Calculated properties

crystal & symmetry & theory & calculated SOC-corrected minimum direct gap [eV] \\
\hline
rhombohedral Lu1 Na1 Po2 & R-3m, No. 166 & r2SCAN+rVV10 & 1.30 \\
trigonal Ag1 Cl6 Na1 Sn1 & P-31c, No. 163 & r2SCAN+rVV10 & 1.89 \\
Na3NpO4(O2) & P21/c & DFT (r2SCAN) & 0.73 \\
K5TlF8 & I-4 & DFT (r2SCAN) & 3.70 \\
monoclinic Pa2 S5 & C2/c, No. 15 & DFT (r2SCAN) & 0.39 \\
rhombohedral Br6 Mg1 Na2 Sn1 & R3, No. 146 & r2SCAN+rVV10 & 3.50 \\
Bi2(SO4)3 & C2/c & DFT (r2SCAN) & 3.83 \\
rhombohedral Ac1 Co1 H6 & R-3m, No. 166 & DFT (r2SCAN) & 2.30 \\
monoclinic Hf1 K1 Na1 S3 & C2/m, No. 12 & DFT (r2SCAN) & 2.82 \\
monoclinic Ca2 Mg1 O6 W1 & P21/c, No. 14 & DFT (r2SCAN) & 3.82 \\
PbCl4 & C2/c & r2SCAN+rVV10 & 2.02 \\
GeTe2O6 & C2/c & DFT (r2SCAN) & 3.96 \\